* C10H9NO6 (space group P-1, triclinic): HSE06 calculated least direct gap 4.22 eV, calculated band gap with spin-orbit coupling 4.22 eV
* Li5SbS4Cl2 (space group Amm2, orthorhombic): HSE06 calculated least direct gap 3.39 eV, calculated band gap with spin-orbit coupling 3.31 eV, calculated least direct gap with spin-orbit coupling 3.39 eV
* Co3Sb(PO4)4 (space group Pm, monoclinic): HSE06 calculated least direct gap 1.93 eV, calculated band gap with spin-orbit coupling 1.90 eV
* C8H9NO5S (space group P-1): HSE06 calculated least direct gap 3.59 eV, calculated band gap with spin-orbit coupling 3.59 eV
* CaNbSbO6 (space group P-31c, trigonal): HSE06 calculated least direct gap 4.49 eV, calculated band gap with spin-orbit coupling 4.42 eV, calculated least direct gap with spin-orbit coupling 4.48 eV
* Fr3PaTe8 (space group I-42m, tetragonal): r2SCAN+rVV10 calculated least direct gap 1.08 eV, calculated band gap with spin-orbit coupling 0.88 eV, calculated least direct gap with spin-orbit coupling 0.92 eV
* CrVO4-type vanadium(III) orthophosphate: r2SCAN+U calculated least direct gap 1.53 eV
* C14H22 (space group P2_1/c, monoclinic): r2SCAN+rVV10 calculated least direct gap 4.63 eV
* CsPbPuI6 (space group P312, trigonal): r2SCAN+rVV10 calculated least direct gap 1.05 eV, calculated band gap with spin-orbit coupling 0.90 eV
* Rb3NdTb2Se6 (space group C2/m): HSE06 (remark: 4f levels left out) calculated least direct gap 3.14 eV
* KCuFe(PO4)2 (space group P21/c): HSE06 calculated least direct gap 3.85 eV
* Li3HoEr2Se6 (space group C2/m, monoclinic): HSE06 (remark: 4f levels left out) calculated least direct gap 3.01 eV
* Cu2Mg3Si4O14 (space group C2/c, monoclinic): r2SCAN calculated least direct gap 0.77 eV
* In5Se5Br (space group Pmn2_1, orthorhombic): HSE06 calculated least direct gap 1.33 eV, calculated band gap with spin-orbit coupling 1.15 eV
* FePaF6 (space group Immm, orthorhombic): r2SCAN+U calculated least direct gap 1.73 eV, calculated band gap with spin-orbit coupling 1.48 eV
* MnCrF5 (space group C2/c, monoclinic): GW (G₀W₀@r2SCAN) calculated least direct gap 4.53 eV, calculated band gap with spin-orbit coupling 4.49 eV, distance between the two spins' valence tops 3.78 eV, distance between the two spins' conduction bottoms 1.58 eV, quasiparticle weight at valence top 0.71, quasiparticle weight at conduction bottom 0.71
* Na5AmNbP4 (space group Cc, monoclinic): r2SCAN calculated least direct gap 0.25 eV, calculated band gap with spin-orbit coupling 0.00 eV
* PbAlO(BO3) (space group Pnma): HSE06 calculated least direct gap 4.15 eV, calculated band gap with spin-orbit coupling 3.86 eV, calculated least direct gap with spin-orbit coupling 3.91 eV
* TlNpSnBr6 (space group P-31c, trigonal): r2SCAN+U calculated least direct gap 2.72 eV, calculated band gap with spin-orbit coupling 2.56 eV
* C2H4O2 (space group Pna2_1, orthorhombic): r2SCAN+rVV10 calculated least direct gap 5.70 eV
* Rb3Pa2PuO9 (space group P-3m1, trigonal): HSE06 calculated least direct gap 2.88 eV
* BeCdGe2As4 (space group I-4): HSE06 calculated least direct gap 1.11 eV, calculated band gap with spin-orbit coupling 0.90 eV, calculated least direct gap with spin-orbit coupling 0.99 eV
* Co2RhBr8 (space group C2/m, monoclinic): HSE06 calculated least direct gap 0.23 eV
* Rb2MgZnF6 (space group P4/mmm): HSE06 calculated least direct gap 8.16 eV, calculated band gap with spin-orbit coupling 7.67 eV
* Cs2SrCl4 (space group Pbam): HSE06 calculated least direct gap 6.23 eV, calculated band gap with spin-orbit coupling 6.20 eV
* NaCuOsO5 (space group C2/c, monoclinic): HSE06 calculated least direct gap 0.44 eV, calculated band gap with spin-orbit coupling 0.23 eV, calculated least direct gap with spin-orbit coupling 0.23 eV
* K3TlCr2O8 (space group P-3m1, trigonal): r2SCAN calculated least direct gap 2.76 eV, calculated band gap with spin-orbit coupling 2.61 eV
* Ba2P7Br (space group P2_1/m, monoclinic): HSE06 calculated least direct gap 2.54 eV, calculated band gap with spin-orbit coupling 2.17 eV
* CaCo3(P2O7)2 (space group P2_1/c, monoclinic): HSE06 calculated least direct gap 4.72 eV
* Rb3AcNp2Te6 (space group C2/m): HSE06 calculated least direct gap 2.11 eV
* FrMnFeF6 (space group Imma, orthorhombic): HSE06 calculated least direct gap 1.82 eV, calculated band gap with spin-orbit coupling 1.82 eV
* RbNa6SbO6 (space group R-3m): HSE06 calculated least direct gap 3.49 eV, calculated band gap with spin-orbit coupling 3.49 eV, calculated least direct gap with spin-orbit coupling 3.49 eV